DFT results

According to HSE06, SrLa2ZrO6 (R-3) has a computed smallest direct gap of 5.766 eV.

At the evGW0@r²SCAN level, cadmium oxide (CdO) (Pm-3n) shows a computed smallest direct gap of 0.836 eV. In the lab, CdO (Fm-3m) shows a smallest direct gap of 2.2 eV.

At the HSE06 level, Pb2TeCl2 (P-3m1) shows a computed smallest direct gap of 2.076 eV.

At the r²SCAN level, CdCa3O4 (Pmmm) (biaxially strained by -0.5% in the (001) plane) shows a computed smallest direct gap of 3.320 eV.

According to HSE06, Bi2LaO4Br (P4/mmm) (-1.6% uniaxial deformation along [100]) has a computed smallest direct gap of 2.912 eV.

At the HSE06 level, MgZnSeS (P1) shows a computed smallest direct gap of 2.895 eV.

According to PBEsol, ordered ZnS0.5Se0.5 (P3m1) (4 GPa) has a computed smallest direct gap of 1.660 eV.

According to PBEsol, GaAl2Lu2N5 (R-3m) has a computed smallest direct gap of 1.882 eV.

According to GW (G0W0@HSE06), PdBaO3 (P63mc) (-1.2% uniaxial deformation along [11-20]) has a computed smallest direct gap of 4.086 eV.

At the HSE06 level, InAl4SbAs4 (Imm2) (+1.5% biaxial strain in the (001) plane, other dimensions held) shows a computed smallest direct gap of 1.547 eV.

At the HSE06 level, KGeP (R3m) shows a computed smallest direct gap of 1.770 eV.

According to mBJ, TiSiN2O (Cc) has a computed smallest direct gap of 3.111 eV.